According to vdW-DF3-opt1, ordered LaHg$_{0.75}$Zn$_{0.25}$ (P4/mmm) (under 8 GPa) has a calculated band gap of 0.0 eV.
At the GGA-PBEsol level, ordered ZnSe$_{0.625}$Te$_{0.375}$ (P3m1) shows a C$_{13}$ of 33.39 GPa, a C$_{33}$ of 113.2 GPa, a C$_{44}$ of 21.36 GPa, a ν$_{VRH}$ of 0.305, a longitudinal wave velocity of the polycrystalline aggregate of 4.086 km/s and a polycrystalline transverse sound velocity of 2.163 km/s.
At the r2SCAN0 level, ordered Ga$_{0.2}$Al$_{0.8}$Sb (I$\bar{4}$m2) shows a calculated band gap of 2.2 eV. As measured, Ga0.2Al0.8Sb (alloy, F-43m) has a band gap of 1.49 eV (300 K, cast ingot, p-type 8.6e17 to 2.8e18 cm-3, optical).
At the r2SCAN+D3(BJ)-ATM level, ordered Hf$_{2.5}$Ti$_{0.5}$In (C222) (remark: doubtful: the average over energy may be far from the value at the Fermi level itself, and can even change the other way) shows a density of electronic states g(E) within roughly 0.4 eV on either side of the Fermi level of 0.805 states/eV per atom.